{"formula": "ordered ZnSe₀.₇₅Te₀.₂₅", "sg": "Cm", "case": "uniaxial strain ∥ [010]: +3%", "xc": "Stillinger-Weber (force field)", "average volume per atom [Å³/atom]": 24.6}
{"formula": "RuCo", "sg": "P3m1", "xc": "revPBE", "average DOS within approximately ±0.2 eV of the Fermi level [states/eV per atom]": 1.073, "spin polarisation of the electronic states near the Fermi level [%]": -3.19, "highest spin magnetic moment among all atomic sites [Bohr magnetons]": 1.433}
{"formula": "Hf₅ZrN₆", "sg": "C2/m", "xc": "LAK", "average DOS within approximately ±0.4 eV of the Fermi level [states/eV per atom]": 0.286}
{"formula": "Ba₃SrTa₂O₉", "sg": "P3̄m1", "case": "(112̄0) biaxial strain, ε = -0.8%", "xc": "HSEsol", "calculated direct gap Eg,dir [eV]": 5.030}
{"formula": "AgCuSn₂", "sg": "P6̄m2", "xc": "TPSS", "remark": "doubtful: it includes the strain energy of another functional's geometry", "E_f [eV/atom]": 0.02}
{"formula": "Li₃Pt", "sg": "Fm3̄m", "xc": "PBE", "average volume per atom [Å³/atom]": 14.2}
{"formula": "LaYSc₂O₆", "sg": "P4/mmm", "xc": "PBE", "me* [mₑ]": 0.62}
{"formula": "PbCdTe2", "sg": "R-3m", "case": "+1.2% uniaxial strain along [0001]", "xc": "LDA", "average volume per atom [Å³/atom]": 29.2}
{"formula": "ordered Ge₀.₂₅Si₀.₇₅O₂", "sg": "Pmmm", "case": "ε_biax = +2.4% in the (001) plane, all other strains zero", "xc": "vdW-DF-cx", "me* [mₑ]": 0.35}
{"formula": "NiCl₂", "sg": "Fm3̄m", "xc": "rev-vdW-DF2", "density ρ [g cm⁻³]": 3.902, "mean nearest-neighbour distance [Å]": 2.616, "lattice parameter a [Å]": 6.042, "shortest distance between nickel and a neighbouring atom [Å]": 2.616, "measured": "NiCl2 (R-3m): density = 3.55 g/cm³"}
{"formula": "TiTaSi₄", "sg": "Amm2", "case": "(001) biaxial strain, ε = +1.5%", "xc": "PBEsol", "maximum distance from Si to its first-shell neighbors [Å]": 2.766, "relative change in the (001) interplanar spacing [%]": -1.434}
{"formula": "SnSb", "sg": "Pmna", "case": "ε_biax = -3% in the (001) plane, all other strains zero", "xc": "SevenNet-l3i5 (machine-learned potential)", "strain-induced change in total energy [meV per atom]": 17.99, "average in-plane normal stress (+ tensile, − compressive) [GPa]": -3.682}
{"formula": "ordered In₀.₅Ga₀.₅N", "sg": "P3m1", "case": "under uniaxial strain of +1.5% in the [11̄00] direction, other dimensions fixed", "xc": "PBEsol", "remark": "without LO-TO splitting", "highest Γ-point phonon frequency [cm-1]": 634}
{"formula": "Ba₂CuTe₃", "sg": "P6̄", "xc": "PET-OMat-S (machine-learned potential)", "E_f [eV/atom]": -0.87}
{"formula": "ordered Hf₀.₂₅Zr₀.₇₅N", "sg": "Cmmm", "case": "shear strain of +2.25% between the [100] and [001] directions", "xc": "PBEsol", "average DOS within approximately ±0.2 eV of the Fermi level [states/eV per atom]": 0.331, "strain-induced change in total energy [meV per atom]": 4.503, "shear stress [GPa]": 5.502}
{"formula": "ordered CdS₀.₅Se₀.₅", "sg": "P3m1", "case": "under uniaxial strain of +1.5% in the [112̄0] direction, other dimensions fixed", "xc": "PBEsol", "hole eff. mass (directional harmonic avg.) [mₑ]": 0.224, "strain-induced change in total energy [meV per atom]": 1.219, "uniaxial normal stress (compression negative) [GPa]": 1.172}
{"formula": "MnFe₂", "sg": "Fmmm", "xc": "MEAM (force field)", "B0 [GPa]": 162}
{"formula": "LaYCr2O6", "sg": "P4/mmm", "xc": "SevenNet-0 (machine-learned potential)", "remark": "not the ground state", "lowest zone-centre optic mode frequency (negative when imaginary) [cm-1]": -155.4}
{"formula": "BTaC₂", "sg": "R3m", "xc": "PBE", "average volume per atom [Å³/atom]": 10.5}
{"formula": "Ni₄Al₃Sn", "sg": "Im3̄m", "xc": "r2SCAN", "average volume per atom [Å³/atom]": 12.7}
{"formula": "ordered AlP₀.₅As₀.₂₅Sb₀.₂₅", "sg": "Pmm2", "case": "under uniaxial strain of +3% in the [001] direction, other dimensions fixed", "xc": "PBEsol", "lowest zone-centre optic mode frequency (negative when imaginary) [cm-1]": 68.17}
{"formula": "BaSnHf₂O₆", "sg": "P4/mmm", "xc": "PBE", "calculated energy band gap [eV]": 3.19}
{"formula": "Cu₃TeS₃Cl", "sg": "R3m", "case": "(0001) biaxial strain, ε = +1.6%", "xc": "r2SCAN", "calculated direct gap Eg,dir [eV]": 1.109}
{"formula": "Sb₄AlP₂As₃", "sg": "I4̄m2", "xc": "PET-OMat-S (machine-learned potential)", "E_f [eV/atom]": 0.23}